Computed values

With PBE0-D3(BJ)//ωB97X-D3(BJ), we obtain for the gas-phase ion-pair formation e⁻ + Ir(CO)(CNMe) → Ir(CNMe)⁻ + CO⁺ + e⁻ (CNMe: methyl isocyanide) (remark: not checked against measurements; includes a large, rough spin-orbit shift) a thermochemical threshold energy at 0 K of 15.61 eV.
With r2SCAN-D4//ωB97X-D3(BJ), we obtain for the gas-phase dissociative ionization e⁻ + IrMeCl2 → IrCl2⁺ + CH3 + 2 e⁻ (remark: not checked against measurements) a thermochemical threshold energy at 0 K of 12.08 eV.